Computed values

Q: What does RPBE give for the (110) surface of CsCl-type HfRu?
A: The adsorption energy of H by RPBE is -0.849 eV.

Task: estimate the r2SCAN meta-GGA result for monoclinic AgC3O5N5 (space group P21/c).
Answer: volume 13 Å³ per atom

Task: estimate the the study of a defect (r2SCAN+rVV10, against HSE06's band edges, with one trapped carrier's self-interaction removed) result for Rb substituting for Ba (Rb_Ba) in tetragonal Ba4In2Te2Se5 (space group P4/mbm).
Answer: defect's formation energy in mid-gap, under the growth that favours it -0.09 eV

In experiments on InP (F-43m), the density is 4810 kg/m³ (zincblende, 298 K) and the cohesive energy is 3.48 eV per atom.
Q: What does r2SCAN+rVV10 give for zinc blende InP?
A: The density is 4.75 g/cm³, the energy above competing phases is -250 meV/atom and the cohesive energy is 3.45 eV/atom.